Calculated properties

An atomically thin sheet of Se$_{6}$TaZr$_{2}$ (R$\bar{3}$) (thickness of 2 layers) was studied in LDA (remark: doubtful: the average over energy may be far from the value at the Fermi level itself, and can even change the other way), where its density of states within about 0.2 eV of the Fermi level equals 0.429 states/eV per atom.
Within GGA-PBEsol, the (101) surface of Zr2Nb2Pd (I4/mmm) (9.8 Å film) is found to have a density of states within about 0.2 eV of the Fermi level of 1.054 states/eV per atom.
Within HSE, the (110) surface plane of Al$_{4}$IrNiRu$_{4}$ (P4mm) (thickness t = 8.3 Å) is found to have a density of states within about 0.2 eV of the Fermi level of 0.585 states/eV per atom.
Ag$_{5}$Se (P$\bar{6}$2m) was studied in rMS-RPBEl, where its density of states within about 0.2 eV of the Fermi level equals 0.149 states/eV per atom.
The (11$\bar{2}$0) surface plane of As$_{2}$HfNi$_{2}$ (P$\bar{3}$m1) (thickness t = 7.9 Å) was studied in HISS, where its density of states within about 0.2 eV of the Fermi level equals 0.314 states/eV per atom.
Within GGA-PBEsol, the (001) surface of Pu2Pt (Pnma) (18.4 Å film) is found to have a density of states within about 0.2 eV of the Fermi level of 4.108 states/eV per atom, a spin polarisation near the Fermi level of 87.88 % and a largest spin moment on one atom of 5.192 μB.
The (010) surface plane of As$_{2}$CrMo (Pmc2$_{1}$) (thickness t = 6.2 Å) was studied in LDA, where its density of states within about 0.2 eV of the Fermi level equals 0.836 states/eV per atom.
Within HSEsol, CuPtSc (I4mm) is found to have a density of states within about 0.2 eV of the Fermi level of 0.412 states/eV per atom and a mean Fermi velocity of 5.724 10⁵ m/s.
Within HSE12, Al$_{6}$FeGe$_{2}$ (P$\bar{6}$2m) is found to have a density of states within about 0.2 eV of the Fermi level of 0.213 states/eV per atom.
Within vdW-DF, the (110) surface plane of Mg$_{2}$ScZn (P4mm) (thickness t = 13.3 Å) is found to have a density of states within about 0.2 eV of the Fermi level of 0.806 states/eV per atom.
Within HSE, the (100) surface plane of Cu$_{3}$Pt (I4/mmm) (thickness t = 3.7 Å) (remark: doubtful) is found to have a density of states within about 0.2 eV of the Fermi level of 0.304 states/eV per atom.
Au2HoSi2 (I4/mmm, No. 139) was studied in r²SCAN, where its density of states within about 0.2 eV of the Fermi level equals 0.922 states/eV per atom, its spin polarisation near the Fermi level equals -73.85 % and its largest spin moment on one atom equals 3.722 μB.
A slab cut parallel to the (10$\bar{1}$1) plane of Al (approx. thickness 11 Å, Cu instead of the outermost Al) was studied in BEEF-vdW, where its density of states within about 0.2 eV of the Fermi level equals 0.390 states/eV per atom.
Within optB88-vdW, the (11$\bar{2}$0) surface plane of In$_{6}$MgSn$_{2}$ (P$\bar{3}$m1) (thickness t = 5.2 Å) (remark: doubtful) is found to have a density of states within about 0.2 eV of the Fermi level of 0.514 states/eV per atom.
The (110) surface plane of Au$_{2}$NiSn$_{4}$ (C2/m) (thickness t = 7.7 Å) was studied in HSE, where its density of states within about 0.2 eV of the Fermi level equals 0.380 states/eV per atom.
Within GGA-PBEsol, the (100) surface plane of Fe$_{3}$Ni$_{2}$ (Pmna) (thickness t = 6.0 Å) is found to have a density of states within about 0.2 eV of the Fermi level of 1.136 states/eV per atom, a spin polarisation near the Fermi level of -60.29 % and a largest spin moment on one atom of 2.727 μB.
C$_{3}$Hf$_{2}$V$_{2}$ (C2/m) was studied in r²SCAN, where its density of states within about 0.2 eV of the Fermi level equals 0.379 states/eV per atom.
The (001) surface plane of Al$_{2}$AuCu$_{3}$ (I4$_{1}$/amd) (thickness t = 11.5 Å) was studied in HSE12s (remark: doubtful), where its density of states within about 0.2 eV of the Fermi level equals 0.322 states/eV per atom.
The (11$\bar{2}$0) surface plane of AgSbSn$_{2}$ (R$\bar{3}$m) (thickness t = 4.2 Å) was studied in LDA, where its density of states within about 0.2 eV of the Fermi level equals 0.482 states/eV per atom.
Within HSE, a (101) film of Sc2O (about 12 Å thick, with Ga for the outermost Sc) is found to have a density of states within about 0.2 eV of the Fermi level of 0.425 states/eV per atom.
Pt$_{2}$Se$_{3}$TaTe$_{3}$ (Cm) was studied in r²SCAN, where its density of states within about 0.2 eV of the Fermi level equals 0.456 states/eV per atom.
The (110) surface plane of AlIn$_{2}$Zr$_{3}$ (P4/mmm) (thickness t = 4.4 Å) was studied in r²SCAN, where its density of states within about 0.2 eV of the Fermi level equals 1.886 states/eV per atom.
The (110) surface of MnFeAl2 (Fm-3m) (6.1 Å film) was studied in optPBE-vdW, where its density of states within about 0.2 eV of the Fermi level equals 0.878 states/eV per atom, its spin polarisation near the Fermi level equals -49.11 % and its largest spin moment on one atom equals 2.973 μB.
Within GGA-PBEsol, the (010) surface plane of La$_{5}$RuSn$_{2}$ (Pbam) (thickness t = 18.7 Å) is found to have a density of states within about 0.2 eV of the Fermi level of 0.968 states/eV per atom.